DFT results

compound, symmetry, system, functional, remark, substitution energy [eV]
Cu3AsTe4, I-42m, "Ge_As, 1/4 substitution", DFT-HSE06, -, -0.57
Sn2Ge7Si7, Pm, "Sb_Sn (next to 3 Ge and 1 Si), 1/4 substitution", DFT-HSE06, -, 0.58
magnesium germanide (Mg2Ge), P4/nmm, "Cd_Mg (12-fold site), 1/16 substitution", DFT (LDA), doubtful: it includes the strain energy of another functional's geometry, 0.36
Sc2PbZrO6, Pmn21, "F substituting for O (site 1 of 4), 1 in 24", DFT-r2SCAN, -, 1.06